[r²SCAN+rVV10 with HSE06 band edges] sulvanite-type VCu3Te4 (P-43m), I incorporated on the Te sublattice (remark: further charges may be stable): transition level above valence band (+1/0) = 0.40 eV, transition level below conduction band (+1/0) = 0.69 eV
[hybrid DFT (HSE06)] Zn2SrSb2 (P-3m1), interstitial H atom (remark: further charges may be stable): transition level above valence band (+1/-1) = 0.09 eV, transition level below conduction band (+1/-1) = 0.29 eV